Calculated properties

Within rev-vdW-DF2//r2SCAN+rVV10, the reaction HfCp2Me2 → Hf(C5H5)2Me* + Me* (HfCp2Me2 = bis(cyclopentadienyl)dimethylhafnium) at a full inhibitor layer of acetic acid (bound by AcOH → C2H3O2* + ½ H2; 7.4 per nm²), less one molecule per cell, on clean W(110) (lateral cell area: 1.48 nm²) (remark: not checked against measurements; from a constrained structure, not a true saddle; the inhibitors move aside, over an unknown barrier) is found to have an apparent activation energy relative to the separated reactants of 5.23 eV, an ETS − EIS, with the adsorbed state as initial state (IS) of 5.63 eV and a ΔETS, inhibited minus uninhibited surface, each at its best site of 7.11 eV.

a t-Hf0.5Zr0.5O2 (001) slab in vacuum (P42/nmc, 6 cation layers) (indexed on a 3.6 × 3.6 × 5.2 Å cell, Hf and Zr in alternate planes, in-plane lattice relaxed, with areas as cut, bare) was studied in r2SCAN+rVV10 (remark: not checked against measurements; the film left that phase as it relaxed, and what it became depends on the search), where its surface excess energy per unit area relative to the parent crystal, averaged over both sides equals 1.228 J/m², its ΔE_tot w.r.t. the bulk P21/c phase equals 421.9 meV per cation and its absolute value of the vacuum-level discontinuity across the film equals 0.00 eV.

the gas-phase dissociative electron attachment e⁻ + WO2(OMe)2 → WO2(OMe) + OCH3⁻ was studied in ωB97M-V//ωB97X-D3(BJ) (remark: not checked against measurements), where its thermodynamic energy threshold E_thr at 0 K equals 3.07 eV.

Within DD-PBE0 on HSE06 geometries, N(O) in monoclinic ZrO2 (S = 1/2 center of charge 0 and roughly C1 symmetry, on the O site coordinated by 3 Zr at 2.09 Å on average) (remark: this charge is never the stable one) is found to have a total spin population on the N atoms of 0.84 electrons, a total spin population on the O atoms of 0.16 electrons and a total spin population on the Zr atoms of 0.00 electrons.

The reaction N-H* + MoCl5 → N-MoCl4* + HCl at a full inhibitor layer of butanoic acid (bound by nPrCOOH + NH2* → C4H7O2* + NH3; 4.3 per nm²) on amorphous Si3N4 with 4.3 NH2 and 4.3 NH per nm² (1.16 nm² cell, gas at 10 Pa) was studied in transition-state theory on rev-vdW-DF2//r2SCAN+rVV10 (remark: not checked against measurements; from a constrained structure, not a true saddle; its edge-sharing tetrahedra may be unusually reactive; its electronic state is in doubt; one patch of a glass that a learned potential made; the separated products may be too high; the slab has a lower form; with estimated vibrations), where its log₁₀ of the net reaction rate per surface site (s⁻¹) at 250 °C, side reactions ignored equals -15.4, its log₁₀ of the net reaction rate per surface site (s⁻¹) at 400 °C, side reactions ignored equals -12.4 and its log₁₀ of the net reaction rate per surface site (s⁻¹) at 550 °C, side reactions ignored equals -10.5.

A free-standing 1.18 nm thick (001) film of NbAs in I41md (8 atomic layers, unlike faces with the top one Nb-terminated, with 8.3 Cl atoms/nm² adsorbed in an ordered layer on the top face, 300 K, current along the more conductive in-plane <100> axis) was studied in r2SCAN meta-GGA (remark: not checked against measurements), where its ballistic Landauer conductance per width equals 7.11 G₀/nm, its ballistic Landauer conductance per cross-sectional area G/A equals 0.468 ×10¹⁵ S/m², its bulk-normalized ballistic conductance per area equals 9.27 and its σ/σ_bulk (same constant τ) equals 7.91.

Within r2SCAN meta-GGA, a Zn atom (bonded to 5 O; 3.35 Å from the defect) at interstitial H (charge -1; as H on metal; nearest metals Zn at 1.7 Å, In at 1.9 Å, In at 2.8 Å, Zn at 3.0 Å and Zn at 3.2 Å) in amorphous phase of In-Ga-Zn-O with 3:1:2 cation stoichiometry (remark: such values missed their lab check; a learned potential made the glass; usually not the lowest form at this charge; includes a lasting rearrangement of the glass) is found to have a ⁶⁷Zn quadrupolar coupling constant C_Q of 25.8 MHz and an EFG asymmetry parameter η of 0.53.

Ni(Hf) in monoclinic HfO2 (M_tot = 2 μ_B at q = +2, M_tot = 1 μ_B at q = +1) was studied in DD-r2SCAN (remark: the same atoms are lower as another defect; from an extrapolated curve; such values missed their lab check), where its lattice relaxation energy in charge state +2, starting from the relaxed structure of charge state +1 equals 1.14 eV and its Huang–Rhys factor on the q = +2 potential energy surface, starting from the q = +1 structure equals 35.

Within RPBE-D3//r2SCAN+rVV10, SiF4 adsorbed on fluorinated rutile TiO2(110), with 5.2 terminal F and 5.2 bridging F per nm² (coverage 0.87 per nm², intact) (remark: not checked against measurements; depends on the slab's thickness; the surface is metastable, as it has a lower form) is found to have an Ead (negative values indicate attraction to the surface) of -0.21 eV.

Within r2SCAN with HSE06 band edges, interstitial Ta in wurtzite InN in P63mc (with the pure elements as reservoirs) (remark: an unsure finite-size correction; a lower state may be missing; not checked against measurements) is found to have a defect formation enthalpy with the Fermi energy at midgap of -1.28 eV and a preferred defect charge q with the electron chemical potential at mid-gap of 5 e.

a TiN(111)/t-HfO2(100)/TiN(111) capacitor (P42/nmc film, Ti-terminated electrodes) under short-circuit boundary conditions (8 cation planes thick, clamped to the polar phase's lattice, pseudocubic indices, fourfold axis in the plane along the polar phase's long axis, rock-salt TiN strained to fit the film, abrupt single-domain model) was studied in LDA on r2SCAN+rVV10 geometries (remark: not checked against measurements), where its energy difference ΔE with respect to the equivalent polar-film capacitor equals 31 meV per formula unit and its part of the energy relative to the polar capacitor that comes from the two interfaces and the field equals -0.49 J/m².

Within transition-state theory on rev-vdW-DF2//r2SCAN+rVV10, bis(ethylcyclopentadienyl)ruthenium adsorbed on a full inhibitor layer of CF3COOH (bound by CF3COOH → C2O2F3* + ½ H2; 5.6 per nm²), less one molecule per cell, on bare TiN(100) (1.78 nm² cell, gas at 10 Pa) (remark: not checked against measurements; with estimated vibrations) is found to have a log10 of the equilibrium fractional coverage of the molecular (non-dissociated) precursor state at 250 °C, ignoring its reactions of -9.6.